{"formula": "MgAg2", "sg": "Immm", "case": "(001) surface, 8.8 Å film", "xc": "DFT (LDA)", "density of states within about 0.2 eV of the Fermi energy [states/eV per atom]": 0.296}
{"formula": "AlWCN", "sg": "P3m1", "case": "(11-20) surface, 6.2 Å film", "xc": "DFT-PBE", "density of states within about 0.2 eV of the Fermi energy [states/eV per atom]": 0.333}
{"formula": "orthorhombic Ta2VCN2", "sg": "No. 38", "xc": "DFT-PBE", "density of states within about 0.2 eV of the Fermi energy [states/eV per atom]": 0.211}
{"formula": "TaW2", "case": "slab model of the (10-10) surface, approximately 8 Å thick, {211} in cubic notation, with molybdenum replacing the outermost tungsten", "xc": "DFT-PBE", "density of states within about 0.2 eV of the Fermi energy [states/eV per atom]": 0.933}
{"formula": "PdNi", "case": "slab model of the (100) surface, approximately 13 Å thick, {111} in cubic notation, with copper replacing the outermost palladium", "xc": "DFT-PBEsol", "density of states within about 0.2 eV of the Fermi energy [states/eV per atom]": 1.446, "spin polarization around the Fermi energy [%]": -73.41, "largest local spin magnetic moment μ_spin [μ_B]": 0.778}
{"formula": "tetragonal Pd4Se", "sg": "No. 114", "xc": "DFT-PBEsol", "density of states within about 0.2 eV of the Fermi energy [states/eV per atom]": 0.457}
{"formula": "orthorhombic VOBr", "sg": "No. 59", "case": "2D sheet, 1 monolayer", "xc": "DFT (LDA)", "density of states within about 0.2 eV of the Fermi energy [states/eV per atom]": 0.833, "spin polarization around the Fermi energy [%]": 100, "largest local spin magnetic moment μ_spin [μ_B]": 2.113}
{"formula": "rhombohedral InBNSb", "sg": "No. 160", "xc": "DFT-PBEsol", "density of states within about 0.2 eV of the Fermi energy [states/eV per atom]": 0.128}
{"formula": "MgNi4S6", "sg": "R-3", "case": "(0001) surface, 10.7 Å film", "xc": "DFT (LDA)", "density of states within about 0.2 eV of the Fermi energy [states/eV per atom]": 0.744}
{"formula": "Sb", "case": "slab model of the (11-20) surface, approximately 11 Å thick", "xc": "PW91", "remark": "doubtful", "density of states within about 0.2 eV of the Fermi energy [states/eV per atom]": 0.139}
{"formula": "TaN", "sg": "P-6m2", "case": "(11-20) surface, 4.4 Å film", "xc": "DFT (LDA)", "density of states within about 0.2 eV of the Fermi energy [states/eV per atom]": 0.983}
{"formula": "tetragonal IrO2", "sg": "No. 136", "case": "(001) surface plane, 4.7 Å thin film", "xc": "WC", "density of states within about 0.2 eV of the Fermi energy [states/eV per atom]": 1.054}
{"formula": "monoclinic AgF2", "sg": "No. 14", "case": "2D sheet, 1 monolayer", "xc": "PBE+D3(BJ)", "density of states within about 0.2 eV of the Fermi energy [states/eV per atom]": 0.807}
{"formula": "tetragonal YRh2Ge2", "sg": "No. 139", "case": "(100) surface plane, 4.1 Å thin film", "xc": "r²SCAN+rVV10", "density of states within about 0.2 eV of the Fermi energy [states/eV per atom]": 0.739}
{"formula": "HfMoCN", "sg": "P3m1", "case": "(11-20) surface, 5.9 Å film", "xc": "DFT-PBEsol", "density of states within about 0.2 eV of the Fermi energy [states/eV per atom]": 0.606}
{"formula": "orthorhombic RuCuBC", "sg": "No. 38", "xc": "DFT-r2SCAN", "density of states within about 0.2 eV of the Fermi energy [states/eV per atom]": 0.410, "mean Fermi velocity ⟨v_F⟩ [10⁵ m/s]": 3.748}
{"formula": "alpha-Ti", "sg": "No. 194", "case": "(0001) surface plane, 9.3 Å thin film", "xc": "DFT-r2SCAN", "density of states within about 0.2 eV of the Fermi energy [states/eV per atom]": 1.601}
{"formula": "orthorhombic NbWO4", "sg": "No. 65", "case": "(010) surface plane, 14.2 Å thin film", "xc": "DFT-PBE", "density of states within about 0.2 eV of the Fermi energy [states/eV per atom]": 0.487}
{"formula": "hexagonal HfTaN2", "sg": "No. 187", "case": "(11-20) surface plane, 7.6 Å thin film", "xc": "DFT-PBE", "density of states within about 0.2 eV of the Fermi energy [states/eV per atom]": 0.539}
{"formula": "rhombohedral Hf2Zr2CN3", "sg": "No. 160", "case": "(11-20) surface plane, 6.4 Å thin film", "xc": "DFT-PBE", "remark": "doubtful", "density of states within about 0.2 eV of the Fermi energy [states/eV per atom]": 0.467}
{"formula": "MoCo", "sg": "P4/mmm", "case": "(101) surface, 8.5 Å film", "xc": "AM05", "density of states within about 0.2 eV of the Fermi energy [states/eV per atom]": 1.249}
{"formula": "tetragonal CaNi2P2", "sg": "No. 139", "case": "(100) surface plane, 7.7 Å thin film", "xc": "DFT-r2SCAN", "density of states within about 0.2 eV of the Fermi energy [states/eV per atom]": 0.471}
{"formula": "L10 FePt", "sg": "P4/mmm", "case": "(110) surface, 3.8 Å film", "xc": "WC", "density of states within about 0.2 eV of the Fermi energy [states/eV per atom]": 0.959, "spin polarization around the Fermi energy [%]": -54.37, "largest local spin magnetic moment μ_spin [μ_B]": 3.075}
{"formula": "ThS", "sg": "Fm-3m", "case": "(110) surface, 10.0 Å film", "xc": "r²SCAN+SOC", "density of states within about 0.2 eV of the Fermi energy [states/eV per atom]": 0.869}